Simulation summary

TaCl$_4$ (tantalum tetrachloride) (C2/m, monoclinic), geometry from r2SCAN plus rVV10 nonlocal correlation by diffusion Monte Carlo -> cohesive energy E$_{coh}$ 4.16 eV atom⁻¹
NiAs-type PtSn (P6$_3$/mmc, hexagonal) by r²SCAN -> cohesive energy E$_{coh}$ 5.04 eV atom⁻¹